Computed values

* Cr2CoNi (Pmmm): r2SCAN with spin–orbit coupling magnetic anisotropy constant 0.33 MJ/m³, magnetic anisotropy energy 0.032 meV per magnetic atom, magnetic anisotropy field 2.7 T, magnetic hardness parameter 2.09, bound on the energy product 19 kJ/m³
* MnVF5 (#71): r2SCAN with spin–orbit coupling magnetic anisotropy constant 0.17 MJ/m³, magnetic anisotropy energy 0.050 meV per magnetic atom
* Rb2MnH6 (#225): r2SCAN with spin–orbit coupling magnetic anisotropy constant -0.0099 MJ/m³, magnetic anisotropy energy -0.0096 meV per magnetic atom
* Ni2Rh3Pt3 (#47): r2SCAN with spin–orbit coupling magnetic anisotropy constant 0.22 MJ/m³, magnetic anisotropy energy 0.038 meV per magnetic atom
* CrFe2Ni6 (#69): r2SCAN with spin–orbit coupling magnetic anisotropy constant 0.19 MJ/m³, magnetic anisotropy energy 0.017 meV per magnetic atom, magnetic anisotropy field 0.69 T, magnetic hardness parameter 0.71, bound on the energy product 94 kJ/m³
* Na2LiCrBr6 (#146): r2SCAN with spin–orbit coupling magnetic anisotropy constant -0.0098 MJ/m³, magnetic anisotropy energy -0.016 meV per magnetic atom
* NbCo2Cu (#123): r2SCAN with spin–orbit coupling magnetic anisotropy constant 0.29 MJ/m³, magnetic anisotropy energy 0.044 meV per magnetic atom
* Sc2Fe3Cu (#194): r2SCAN with spin–orbit coupling magnetic anisotropy constant 0.68 MJ/m³, magnetic anisotropy energy 0.13 meV per magnetic atom, magnetic anisotropy field 2.3 T, magnetic hardness parameter 1.25, bound on the energy product 109 kJ/m³